DFT results

PBE run on orthorhombic CaMgAsBr (Pmm2), with the lattice vectors of CaMgAsI finished: lowest zone-centre optic mode frequency (negative when imaginary) = -48.98 cm^-1
PBEsol run on Na2PdC2 (P-3m1), +2% biaxial strain in the (0001) plane finished: lowest zone-centre optic mode frequency (negative when imaginary) = 82.42 cm^-1